DFT results

r²SCAN run on HgBa2PSb [P21/m, No. 11], (0 1 0) slab, d_slab = 11.7 Å finished: surface energy = 0.66 J m-2
r²SCAN run on Al4Ag [C2/m, No. 12], Si-on-Al substitution (Si_Al), sublattice concentration 1/24 finished: substitution energy = 0.70 eV